Simulation summary

1. Cd5S2SeTe2 (No. 8): HSE06 lattice constant a 14.55 Å, lattice constant b 4.391 Å, lattice constant c 10.75 Å, density 5.349 g/cm³, mean distance to the nearest neighbour 2.621 Å, β of the conventional cell 119.8 °
2. Ca2GaAl2 (No. 12): r²SCAN lattice constant a 10.94 Å, lattice constant b 4.479 Å, lattice constant c 11.09 Å, density 2.807 g/cm³, mean distance to the nearest neighbour 2.853 Å, β of the conventional cell 117.4 °
3. CdZn3Se4 (No. 115), phosphorus substituting for selenium (P_{Se}) (next to 4 Zn), substituted fraction x = 1/16: r²SCAN lattice constant a 4.038 Å, lattice constant c 11.74 Å, mean distance from the doped site to its 4 nearest neighbours 2.324 Å, change in volume per atom -0.911 %
4. Y3RhGa3Si2 (No. 189): r²SCAN lattice constant a 6.869 Å, lattice constant c 4.199 Å, density 6.146 g/cm³, mean distance to the nearest neighbour 2.723 Å, shortest distance between two atoms 2.656 Å
5. V2MoFe (No. 225), ruthenium substituting for iron (Ru_{Fe}), substituted fraction x = 1/8: r²SCAN lattice constant a 5.922 Å, mean distance from the doped site to its 8 nearest neighbours 2.588 Å, change in volume per atom 0.939 %
6. NaIBr3 (No. 2), sulfur substituting for bromine (S_{Br}) (3-fold site), substituted fraction x = 1/18: PBEsol lattice constant a 6.077 Å, lattice constant b 7.173 Å, lattice constant c 8.604 Å, mean distance from the doped site to its nearest neighbour 2.376 Å, change in volume per atom -2.022 %
7. AlBN2 (P-4m2): r²SCAN lattice constant a 2.797 Å, lattice constant c 8.200 Å
8. MgCu2SiSe4 (No. 31), lead substituting for silicon (Pb_{Si}), substituted fraction x = 1/4: HSE06 lattice constant a 8.059 Å, lattice constant b 6.912 Å, lattice constant c 6.596 Å, mean distance from the doped site to its 4 nearest neighbours 2.628 Å, change in volume per atom 2.975 %
9. gallium arsenide (No. 136): HSE06 lattice constant a 6.944 Å, lattice constant c 4.020 Å, density 4.957 g/cm³, mean distance to the nearest neighbour 2.446 Å, shortest distance between two atoms 2.446 Å; vs lab value: GaAs (cubic, F-43m): density = 5.32 g/cm³ (298 K)
10. chalcopyrite CuBSe2: r²SCAN lattice constant a 5.290 Å, lattice constant c 9.663 Å
11. PdAu3In2 (No. 12), lithium substituting for gold (Li_{Au}) (next to 8 Au, 3 In and 1 Pd), substituted fraction x = 1/18: r²SCAN (remark: doubtful: the k-mesh, or the interpolation on it, may be too coarse) lattice constant a 13.06 Å, lattice constant b 3.911 Å, lattice constant c 9.677 Å, mean distance from the doped site to its 12 nearest neighbours 2.944 Å
12. Ba3CaTe4 (No. 65), iodine substituting for tellurium (I_{Te}) (next to 5 Ba and 1 Ca), substituted fraction x = 1/16: r²SCAN lattice constant a 9.758 Å, lattice constant b 13.82 Å, lattice constant c 4.871 Å, mean distance from the doped site to its 6 nearest neighbours 3.575 Å, change in volume per atom -0.261 %
13. MoFe4 (No. 87): r²SCAN (remark: doubtful) lattice constant a 6.494 Å, lattice constant c 2.930 Å, density 8.581 g/cm³, mean distance to the nearest neighbour 2.502 Å, shortest distance between two atoms 2.488 Å
14. CaLaPTe (No. 160): HSE06 lattice constant a 4.373 Å, lattice constant c 21.70 Å, density 4.680 g/cm³, mean distance to the nearest neighbour 3.022 Å, shortest distance between two atoms 2.936 Å
15. MgZn7O8 (No. 121), phosphorus substituting for oxygen (P_{O}) (next to 4 Zn), substituted fraction x = 1/16: r²SCAN lattice constant a 4.584 Å, lattice constant c 18.61 Å, mean distance from the doped site to its 4 nearest neighbours 2.237 Å, change in volume per atom 3.563 %
16. Sn2Ge3Si3 (Amm2), As substituting for Sn, 1 in 8: r²SCAN lattice constant a 4.127 Å, lattice constant b 8.150 Å, lattice constant c 11.56 Å, mean distance from the doped site to its 4 nearest neighbours 2.482 Å, change in volume per atom -1.066 %
17. cubic Laves phase HfFe2, tantalum substituting for hafnium (Ta_{Hf}), with 25% tantalum: r²SCAN lattice constant a 6.984 Å, mean distance from the doped site to its 16 nearest neighbours 2.918 Å, change in volume per atom -1.907 %
18. La2Ni2Ga (No. 127): r²SCAN lattice constant a 7.386 Å, lattice constant c 3.876 Å, density 7.303 g/cm³, mean distance to the nearest neighbour 2.708 Å, shortest distance between two atoms 2.468 Å
19. Mg3V2O8 (Cmce), S substituting for O (site 1 of 3), 1 in 16: r²SCAN lattice constant a 6.108 Å, lattice constant b 11.68 Å, lattice constant c 8.556 Å, mean distance from the doped site to its nearest neighbour 2.132 Å, change in volume per atom 6.712 %
20. Rb2BaO2 (No. 12), nitrogen substituting for oxygen (N_{O}), substituted fraction x = 1/14: PBEsol lattice constant a 6.866 Å, lattice constant b 3.983 Å, lattice constant c 11.46 Å, mean distance from the doped site to its 6 nearest neighbours 2.844 Å, change in volume per atom 11.31 %
21. B1 zinc oxide: PBEsol lattice constant a 4.274 Å, density 6.922 g/cm³, mean distance to the nearest neighbour 2.137 Å, mean distance from Zn to its 6 nearest neighbours 2.137 Å; vs lab value: a = 4.27 Å (rock salt, 298 K, high-pressure phase, extrapolated to zero pressure, high-pressure X-ray diffraction), density = 6.91 g/cm³ (rock salt)
22. kesterite BeCu2SnSe4, platinum substituting for copper (Pt_{Cu}) (site 1 of 2), substituted fraction x = 1/8: r²SCAN lattice constant a 5.643 Å, lattice constant c 10.90 Å, mean distance from the doped site to its 4 nearest neighbours 2.482 Å, change in volume per atom 0.562 %
23. In2Al2PAs3 (Amm2), Se substituting for As (site 1 of 2), 1 in 12: r²SCAN lattice constant a 4.105 Å, lattice constant b 8.284 Å, lattice constant c 11.77 Å, mean distance from the doped site to its 4 nearest neighbours 2.650 Å, change in volume per atom 0.771 %
24. Mg4IrZn (No. 87): r²SCAN lattice constant a 6.469 Å, lattice constant c 10.97 Å